First-principles data

## Sc5SeS5 (C2/m)
PET-OMAD-S (machine-learned potential) results
remark: without LO-TO splitting
highest-frequency Γ mode without LO–TO splitting: 331 1/cm

## Bi2Ni3Te2 (C2/m)
GGA-PBEsol results
remark: without LO-TO splitting
highest-frequency Γ mode without LO–TO splitting: 199 1/cm

## GaCuAuSc (F-43m)
GGA-PBEsol results
remark: without LO-TO splitting
highest-frequency Γ mode without LO–TO splitting: 232 1/cm

## NiHfGe (P6_3mc)
PET-OMat-S (machine-learned potential) results
remark: without LO-TO splitting
highest-frequency Γ mode without LO–TO splitting: 250 1/cm